DFT results

Formula & Space group & Method & Mean hole mass in HSE06 [mₑ] \\
\hline
Ga2SiS & I-42d & HSE06 with spin-orbit coupling where it matters, averaged at 300 K, over all directions & 0.77 \\
Sr2AgTaO6 & P21/m & HSE06 with spin-orbit coupling where it matters, averaged at 300 K, over all directions & 1.25 \\